Calculated properties

- the reaction cyclo[C(CH2CH3)CH(O)CHCHCHCH]* → cyclo[C(CH2CH2)CH(O)CHCHCHCH]* + H* on Ru(10-15): optB88-vdW//rev-vdW-DF2 (remark: the same calculation in rev-vdW-DF2 missed its lab check) energy barrier for the surface reaction from the adsorbed initial state 0.53 eV
- surface reaction SiH<sub>2</sub>_ads → SiH_ads + H_ads on single-crystal Rh(111): optB88-vdW//rev-vdW-DF2 (remark: the same calculation in rev-vdW-DF2 missed its lab check; a bond is so stretched that an adsorbate may be little more than its pieces; further bonds break past the saddle) energy barrier for the surface reaction from the adsorbed initial state 0.00 eV
- the reaction CH3C(CH)N* → CH3C(C)N* + H* on Mo(321): RPBE//rev-vdW-DF2 energy barrier for the surface reaction from the adsorbed initial state 0.72 eV
- surface reaction WO<sub>2</sub>Cl_ads → WO<sub>2</sub>_ads + Cl_ads on single-crystal W(110): optB88-vdW//rev-vdW-DF2 (remark: the same calculation in rev-vdW-DF2 missed its lab check) energy barrier for the surface reaction from the adsorbed initial state 0.42 eV
- surface reaction CHNH_ads → CNH_ads + H_ads on single-crystal Ir(111): RPBE//rev-vdW-DF2 energy barrier for the surface reaction from the adsorbed initial state 0.99 eV
- the reaction cyclo[CH(SiCl2)CHCHCHCH]* → (Cp)* + SiCl2* on Si-terminated IrSi(011) (axes b < a < c): optB88-vdW//rev-vdW-DF2 (remark: the same calculation in rev-vdW-DF2 missed its lab check) energy barrier for the surface reaction from the adsorbed initial state 1.17 eV
- dissociation of adsorbed SiH<sub>3</sub>I into adsorbed SiH<sub>2</sub>I and H on Si/Ti-terminated C54 TiSi<sub>2</sub>(131) (a < b < c setting): RPBE//rev-vdW-DF2 (remark: it probably has a faster way to split) energy barrier for the surface reaction from the adsorbed initial state 0.01 eV, energy of the activated complex relative to the reactant in the gas phase -0.78 eV
- the reaction Al(N(CH3)2)(Cp)* → Al(Cp)* + N(CH3)2* on Al/Sc-terminated Al3Sc(111): r2SCAN+rVV10//rev-vdW-DF2 (remark: the same calculation in rev-vdW-DF2 missed its lab check) energy barrier for the surface reaction from the adsorbed initial state 0.85 eV
- SiIOH* → OH* + SiI* on Si-terminated Mo<sub>3</sub>Si(110): RPBE//rev-vdW-DF2 energy barrier for the surface reaction from the adsorbed initial state 0.42 eV
- Co(C<sub>2</sub>H<sub>4</sub>)Cl(ads) → CoCl(ads) + C<sub>2</sub>H<sub>4</sub>(ads) on Co(0001): optB88-vdW//rev-vdW-DF2 (remark: the same calculation in rev-vdW-DF2 missed its lab check) energy barrier for the surface reaction from the adsorbed initial state 0.30 eV
- cleavage of adsorbed HCN into adsorbed CH and one N adatom on the (N,Ti)-terminated (100) face of TiN: RPBE//rev-vdW-DF2 energy barrier for the surface reaction from the adsorbed initial state 2.82 eV, energy of the activated complex relative to the reactant in the gas phase 2.75 eV
- dissociation of adsorbed CH<sub>3</sub>CCH<sub>2</sub> into adsorbed CH<sub>2</sub>CCH<sub>2</sub> and H on the Ni/Si-terminated NiSi(111) surface: RPBE//rev-vdW-DF2 energy barrier for the surface reaction from the adsorbed initial state 1.64 eV
- dissociation of adsorbed SiFI into adsorbed SiF and I on the Co/Si-terminated CoSi(100) surface: optB88-vdW//rev-vdW-DF2 (remark: the same calculation in rev-vdW-DF2 missed its lab check; the top lies below the separated reactants or products) energy barrier for the surface reaction from the adsorbed initial state 0.21 eV
- C<sub>2</sub>H<sub>6</sub>(ads) → C<sub>2</sub>H<sub>5</sub>(ads) + H(ads) on TiSi(210) (Si termination, b < c < a setting): optB88-vdW//rev-vdW-DF2 (remark: the same calculation in rev-vdW-DF2 missed its lab check) energy barrier for the surface reaction from the adsorbed initial state 1.14 eV, energy of the activated complex relative to the reactant in the gas phase 0.75 eV
- reaction Ni(tmeda)* → Ni(CH3N(CH3)CH2CHN(CH3)CH3)* + H* on Al/Ni-terminated NiAl(110), tmeda: tetramethylethylenediamine: rev-vdW-DF2 (remark: this method missed its lab check; the barrier may be too low, as DFT didn't follow the whole path) energy barrier for the surface reaction from the adsorbed initial state 1.14 eV
- the reaction CH3C* → CH3* + C* on Si-terminated NiSi2(111): RPBE//rev-vdW-DF2 (remark: a stray imaginary mode, so a lower structure may lie near) energy barrier for the surface reaction from the adsorbed initial state 2.18 eV
- splitting of chemisorbed AlHCl into adsorbed AlH and a chlorine adatom on Al-terminated Al<sub>3</sub>Ti(110): r2SCAN+rVV10//rev-vdW-DF2 (remark: the same calculation in rev-vdW-DF2 missed its lab check) energy barrier for the surface reaction from the adsorbed initial state 0.39 eV
- the reaction Al(N(CH3)2)2* → Al(N(CH3)2)* + N(CH3)2* on Al/Ir-terminated IrAl(110): optB88-vdW//rev-vdW-DF2 (remark: the same calculation in rev-vdW-DF2 missed its lab check) energy barrier for the surface reaction from the adsorbed initial state 1.06 eV
- CH<sub>3</sub>CH(CH<sub>2</sub>)CH<sub>3</sub> ligand loss from Al(CH<sub>3</sub>CH(CH<sub>2</sub>)CH<sub>3</sub>)F* to give AlF* and CH<sub>3</sub>CH(CH<sub>2</sub>)CH<sub>3</sub>* on the Al-terminated (110) surface of Al<sub>3</sub>Ta: RPBE//rev-vdW-DF2 (remark: the saddle has no imaginary mode on a rigid slab) energy barrier for the surface reaction from the adsorbed initial state 0.75 eV
- reaction CH<sub>3</sub>CH<sub>2</sub>CH* → CH<sub>3</sub>CH<sub>2</sub>C* + H* on Ru/Si-terminated CsCl-type RuSi(110): r2SCAN+rVV10//rev-vdW-DF2 (remark: the same calculation in rev-vdW-DF2 missed its lab check) energy barrier for the surface reaction from the adsorbed initial state 0.21 eV
- WO<sub>2</sub>F<sub>2</sub>_ads → WOF<sub>2</sub>_ads + O_ads on silicon-terminated tetragonal WSi<sub>2</sub>(112): rev-vdW-DF2 (remark: this method missed its lab check) energy barrier for the surface reaction from the adsorbed initial state 1.23 eV, energy of the activated complex relative to the reactant in the gas phase -1.77 eV
- the reaction CHNH2* → CNH2* + H* on Si-terminated tetragonal MoSi2(112): rev-vdW-DF2 (remark: this method missed its lab check; the surface itself rearranges) energy barrier for the surface reaction from the adsorbed initial state 0.94 eV
- CH<sub>3</sub>CC* → CH<sub>2</sub>CC* + H* on the Al-terminated θ-CuAl<sub>2</sub>(001) surface: optB88-vdW//rev-vdW-DF2 (remark: the same calculation in rev-vdW-DF2 missed its lab check; the surface itself rearranges) energy barrier for the surface reaction from the adsorbed initial state 1.18 eV
- splitting of chemisorbed SiFI<sub>2</sub> into adsorbed SiFI and an iodine adatom on Si-terminated NbSi<sub>2</sub>(10-12): RPBE//rev-vdW-DF2 (remark: the saddle has no imaginary mode on a rigid slab; the barrier may be too low, as DFT didn't follow the whole path) energy barrier for the surface reaction from the adsorbed initial state 0.31 eV
- surface reaction SiI(CH<sub>3</sub>)<sub>2</sub>_ads → Si(CH<sub>3</sub>)<sub>2</sub>_ads + I_ads on single-crystal Cu(111): rev-vdW-DF2 (remark: this method missed its lab check; an adsorbate has partly split) energy barrier for the surface reaction from the adsorbed initial state 0.01 eV
- the reaction Ta(NH3)Br2* → Ta(NH3)Br* + Br* on N-terminated ε-TaN(10-11): RPBE//rev-vdW-DF2 energy barrier for the surface reaction from the adsorbed initial state 0.03 eV
- CHC(C)NCHC(ads) → CCHNCC(ads) + CH(ads) on Ni(111): optB88-vdW//rev-vdW-DF2 (remark: the same calculation in rev-vdW-DF2 missed its lab check) energy barrier for the surface reaction from the adsorbed initial state 0.69 eV
- CH<sub>3</sub>NH<sub>2</sub>* dissociation to CH<sub>3</sub>NH* and H* on the Mo/N termination of β-Mo<sub>2</sub>N(001): RPBE//rev-vdW-DF2 energy barrier for the surface reaction from the adsorbed initial state 1.23 eV, energy of the activated complex relative to the reactant in the gas phase 0.49 eV
- dissociation of adsorbed CHC to adsorbed CH and C on the Si termination of PtSi(011) (cell with b < a < c): optB88-vdW//rev-vdW-DF2 (remark: the same calculation in rev-vdW-DF2 missed its lab check; the surface itself rearranges; only an estimate, as no saddle converged) energy barrier for the surface reaction from the adsorbed initial state 2.57 eV